Computed values

Ba<sub>2</sub>ZnBiSb (space group No. 36), n-type conduction | r²SCAN + spin-orbit coupling (remark: The undoped crystal's own electrons and holes change the coefficient by 10 μV/K or more up to 10¹⁹ per cm³ at 600 K and up to 10¹⁹ at 900 K, and the second set's often at heavier doping and lower temperature too. Those values hang on the gap, and on giving electrons and holes the same relaxation time. r2SCAN usually makes a gap too narrow. HSE06 gives these bands a gap of 0.25 eV) | thermoelectric power (TEP) at 900 K with doping of 1e+18 per cubic centimetre: -36 uV/K | thermoelectric power (TEP) at 900 K with doping of 1e+19 per cubic centimetre: -126 uV/K | thermoelectric power (TEP) at 900 K with doping of 1e+20 per cubic centimetre: -167 uV/K
chalcopyrite GaAlAs<sub>2</sub> | r²SCAN | Ga RMS displacement per axis at 0 K: 0.043 Å | Al RMS displacement per axis at 0 K: 0.051 Å | As RMS displacement per axis at 0 K: 0.040 Å